Simulation summary

| compound | space group | method | remark | electronic permittivity | refractive index | birefringence | reflectance below the gap | electronic polarisability [Å³ per formula unit] | highest polar longitudinal frequency [cm-1] |
|---|---|---|---|---|---|---|---|---|---|
| Ba2Ti3O8 | C2/m | r2SCAN | has imaginary modes | 4.48 | 2.12 | 0.228 | 0.128 | 24.1 | 730 |